DFT results

Compound & Space group & Case & Method & Remark & Result \\
\hline
IrZnIn2(0001) surface & P63/mmc, no. 194 & 8.6 Å film & HSE06 hybrid DFT & - & work function φ 3.6 eV \\
Ca2PtO4(100) surface & Pbam, no. 55 & 11.4 Å film & HSE06 hybrid DFT & - & surface energy per unit area 2.0 J/m² \\
1T-NbSe2 & P-3m1 & Re substituting for Nb, 1 in 9 & r2SCAN+rVV10 & - & a-axis length 3.461 Å; unit cell dimension c 6.340 Å; mean dopant–neighbour distance over the 6 closest atoms 2.594 Å; change in cell volume per atom -0.501 % \\
LaY2In6(10-10) surface & P6/mmm, no. 191 & 7.4 Å film & r2SCAN meta-GGA & - & work function φ 4.2 eV \\
CsLaTe2(11-20) surface & R-3m, no. 166 & 7.0 Å film & DFT (PBEsol) & - & EA 2.7 eV \\
Mg3Ge2 & P43212, no. 96 & Ga(Ge) defect, 1 in 16 & DFT-LDA & doubtful: it includes the strain energy of another functional's geometry & ΔE_sub 0.0 eV \\
ordered HgSn0.5Si0.25Ge0.25As2 & Amm2, no. 38 & - & PET-MAD-S 1.6 (machine-learned potential) & - & formation energy 0.0 eV/atom \\
Hf2Zr2Al3 & Cmmm, no. 65 & neutral Al(Hf) defect, 28-atom cell, from the pure elements & DFT-LDA & doubtful: it includes the strain energy of another functional's geometry & formation energy E_f 0.7 eV \\